alpha-HFeO2, no spin
functional: r2SCAN+rVV10
remark: doubtful: it includes the strain energy of another functional's geometry
energy relative to the ferromagnetically initialized state: 765.8 meV per Fe atom

Pt4Zn3Ga3 (P2/m), +2.4% biaxial strain in the (001) plane
functional: PET-OMAD-S (machine-learned potential)
mean atomic volume: 16 Å^3/atom

Ag2NiGeO4 (Pmm2), +1% biaxial strain in the (001) plane
functional: PBEsol
unit-cell parameter a: 2.875 Å
b: 3.801 Å
cell parameter along the c axis: 8.607 Å
crystallographic density D_x: 7.258 g/cm³
⟨d_NN⟩: 2.018 Å
shortest bond length from O to its first coordination sphere: 1.858 Å

rock salt LiCl
functional: GW (G0W0 from PBE)
calculated band gap E_g: 9.1 eV
experiment: band gap 9.5 eV (approximate, exciton absorption not clearly separated, optical absorption)

CSi7 (Amm2), +1% uniaxial strain along [010], other dimensions held
functional: PBEsol
⟨d_NN⟩: 2.148 Å
shortest bond length from C to its first coordination sphere: 1.998 Å
longest center-to-vertex distance in the C coordination polyhedron: 2.117 Å

NaAlZr2O6 (P4/mmm)
functional: PBE
remark: doubtful: it includes the strain energy of another functional's geometry
formation energy: -2.4 eV/atom

ScN (P63/mmc)
functional: r2SCAN+rVV10
shear sound speed (polycrystalline): 5.701 km/s
θ_D^el: 826.8 K
experiment: ScN (Fm-3m): Debye temperature 721 K

YVAs2 (P4/mmm), -3% biaxial strain in the (001) plane
functional: LDA
total magnetic moment per atom: 0.0 Bohr magnetons per atom